According to r²SCAN+rVV10, the reaction Al-O + H2O → Al-OH + H-O of one molecule with one Al-O bond in Al₃O₃N in non-crystalline form (one 1.85 Å bond picked for low TS energy and forming Al–O–Al angles of 132° and 139°, with 4 O and 1 N on the attacked Al and 3 Al on the leaving O) (remark: not checked against measurements; a learned potential made the glass; other bonds change too; the search is unsure in glasses with a metal) has a pre-reactive complex energy relative to the separated reactants (free molecule and empty glass) of -0.17 eV. According to r²SCAN, an O vacancy near the interface of Hf₀.₅Zr₀.₅O₂/SiO₂ on the Si(001) substrate (4.7 Å into the amorphous Hf0.5Zr0.5O2 from interface 3, the second interface of SiO2 with Hf0.5Zr0.5O2, at a site bonded to 2 Hf + 1 Zr, Fermi level at the VBM of Si, against O2 molecules) (remark: one site in one model; not checked against measurements) has a defect formation energy E_f for q = 0 of 6.64 eV. According to RPBE ΔSCF on r²SCAN+rVV10 geometries, a Ti atom (in ITi; bonded to I, and to 2 O and 2 Ru of the surface) of reacted TiI4 (split into ITi (on O and Ru) and 3 × I (on Ru)) on Ru(0001) slab with an ordered (2×2) overlayer of O adatoms in threefold hcp positions (¼ monolayer) (adsorption density 0.99 nm⁻²) (remark: not checked against measurements; other products may be lower; less sure for a transition metal in a compound) has a core-level Ti 2p3/2 binding-energy shift (relative to Ti bonded to 4 I in gaseous titanium tetraiodide, after adding the adsorbate-free surface's work function) of -3.01 eV. According to HSE, wurtzite AlN with a B cation site fraction of 16.7% and every dopant column along c fully occupied (unstrained Al₄₀B₈N₄₈ supercell) (remark: the same calculation in r2SCAN+rVV10 missed its lab check) has an ordinary component of the high-frequency dielectric tensor, E ⊥ c of 4.25 and an ε∞ (E ∥ c) of 4.42. At the r²SCAN level, an extra Ga atom in amorphous Ta2N (relaxed from the largest voids, mean over sites) (remark: a learned potential made the glass) shows a Bader effective charge of Ga at its stable site, positive for electron loss of -0.64 e, a volume assigned to gallium at rest by Bader partitioning of the charge density of 16.3 Å^3, a magnetic moment of Ga at its equilibrium site of 0.0 Bohr magnetons and a nearest-neighbor distance of Ga in the relaxed structure of 2.42 Å. At the r²SCAN ΔSCF on r²SCAN+rVV10 geometries level, a Hf atom (bonded to 4 N) of intact adsorbed Hf(NMe2)4 on bare W(110) (coverage 0.88 per nm²) (remark: not checked against measurements; at best metastable, as a reacted form is lower; less sure for a transition metal in a compound) shows a core-level Hf 4f7/2 binding-energy shift (relative to Hf bonded to 4 N in gaseous Hf(NMe2)4, after adding the adsorbate-free surface's work function) of -0.24 eV, an initial-state part of the Hf 4f7/2 shift (relative to Hf bonded to 4 N in gaseous Hf(NMe2)4, after adding the adsorbate-free surface's work function) of 2.18 eV and a final-state (screening) part of the Hf 4f7/2 shift (relative to Hf bonded to 4 N in gaseous Hf(NMe2)4, after adding the adsorbate-free surface's work function) of -2.42 eV. At the HSE06 (relaxed in HSE06) level, N occupying the oxygen site in amorphous 1:4:1 In-Ga-Zn oxide (at the oxygen site bound to gallium at 1.82 and 1.83 Å and to zinc at 2.02 Å before defect formation) (remark: a learned potential made the glass; not checked against measurements, and a related check on crystals missed; one site in one model) shows a reaction energy for filling the oxygen vacancy with ½N₂ (charge state 0 → -1, Fermi level at the CBM, negative if favorable) of -0.03 eV and a reaction energy for filling the oxygen vacancy with ½N₂ (charge state +2 → -1, Fermi level at the CBM, negative if favorable) of -1.65 eV. At the B2GP-PLYP-D3(BJ)//ωB97X-D3(BJ) level, the gas-phase reaction e + Ti(OH) → OH⁺ + Ti + 2e (remark: not checked against measurements; a ground state's spin is unsure) shows a reaction threshold energy from thermochemistry at 0 K of 17.28 eV. At the ωB97M-V//ωB97X-D3(BJ) level, the gas-phase dissociative electron attachment e⁻ + BMe2(NH2) → BMe(NH2)⁻ + CH3 (remark: not checked against measurements) shows a reaction threshold energy from thermochemistry at 0 K of 4.50 eV. According to optB88-vdW//r²SCAN+rVV10, the reaction O-H* + Hf(OtBu)4 → O-Hf(OtBu)3* + tBuOH (Hf(OtBu)4 = tetrakis(tert-butoxo)hafnium) at a full inhibitor layer of acetylacetone (enol) (bound by Hacac + OH* → C5H7O2* + H2O; 3.3 per nm²), less one molecule per cell, on amorphous HfO₂ with 6.7 OH/nm² (simulation cell cross-section 1.19 nm²) (remark: not checked against measurements; a surface atom is drawn up, over an unknown barrier; one patch of a glass that a learned potential made) has a reaction energy to the adsorbed products, relative to the separated reactants of 0.23 eV and a reaction energy from the separated reactants to the separated products of 0.72 eV. According to GGA-PBEsol, rutile TiO₂ with 1 Ti replaced by Mg and 1 oxygen vacancy in a supercell of 8 formula units (pseudomorphic (110) film on MoO₂, lowest-energy arrangement identified, space group P1, parent rutile axes, a ≤ b) (remark: not checked against measurements; for one orientation of the dopants) has a lattice parameter a of 4.787 Å, a unit-cell dimension b of 4.799 Å, a c-axis length of 2.774 Å, a V/Z of 31.86 Å^3 and a maximum deviation of the cell angles from 90° of 0.4 °. At the LDA on r²SCAN+rVV10 geometries level, a slab of Pca2_1 HfO₂(001) in contact on both sides with the Si face of short-circuited NiSi₂(001) electrodes (8-cation-plane slab, NiSi₂ in the fluorite structure epitaxially strained to the slab, atomically abrupt contacts, no domain walls, zero of polarization at cubic fluorite) (remark: the same calculation in r2SCAN+rVV10 missed its lab check; the electrode is strained by up to 6.7%; an electrode reconstructed; includes any change in the interface's bonding) shows a ΔΦ_B for electrons (P away from electrode − P toward electrode) of 0.15 eV. At the r²SCAN level, Pd₂Tl (Pnma) (after r2SCAN structural relaxation, unit cell with b < a < c) shows a product of bulk resistivity and electron mean free path for current along a, with constant mean free path of 30.8 ×10⁻¹⁶ Ω m², a ρ₀λ product along b (constant mean free path approximation) of 12.5 ×10⁻¹⁶ Ω m², a c-axis ρ₀λ figure of merit in the constant-mean-free-path approximation of 10.6 ×10⁻¹⁶ Ω m² and a ρ_0λ from the directionally averaged conductivity in the constant-mean-free-path approximation of 14.5 ×10⁻¹⁶ Ω m². At the detailed balance with unit sticking on optB88-vdW//rev-vdW-DF2 level, HCHO adsorbed on Sc/Si-terminated ScSi(010) (axes c < a < b) (remark: the same calculation in rev-vdW-DF2 missed its lab check on binding energies) shows a log10(k_d/s⁻¹) for desorption at 200 °C of -6.4, a log10(k_d/s⁻¹) for desorption at 300 °C of -2.4 and a log10(k_d/s⁻¹) for desorption at 400 °C of 0.4. At the transition-state theory on r²SCAN+rVV10 (no better than guessing on published processes) level, the initial uptake of MoO2Cl2 after the inhibitor butanethiol (100 Pa; a layer with a one-molecule gap in each cell wherever it stays) on Cl-passivated Si(100)-2×1 surface (one Cl per dimer atom) relative to amorphous HfO₂ with 6.7 OH groups per nm² (P_prec = 10 Pa) (remark: this method missed its lab check on sticking probabilities; first steps on ideal surfaces, not a film's selectivity; one patch of a glass that a learned potential made; the limits are for a further step that takes 1 s or no time; this approach missed its lab check on selectivity) shows a lower bound for the base-10 logarithm of the ratio of uptake rates on Cl-passivated Si versus HfO₂ at 250 °C of -14.1 and a log₁₀ of the Cl-terminated Si to HfO₂ uptake-rate ratio at 250 °C (upper limit) of -7.6. At the r²SCAN+rVV10 level, a free-standing (211) film of 5 cation layers cut from antipolar orthorhombic (Pbca) ZrO2 (indexed on a 10.1 × 5.3 × 5.1 Å cell, with 8 H2O taken up on each face per 91 Å² cell) (remark: not checked against measurements) shows a tensile (+) or compressive (−) surface stress along the cell's 7.32 Å axis of 0.77 N/m, a τ_⊥ (surface stress normal to the 7.32 Å cell edge, tension positive) of -0.13 N/m and a magnitude of the surface shear stress along the 7.32 Å cell edge of 0.17 N/m.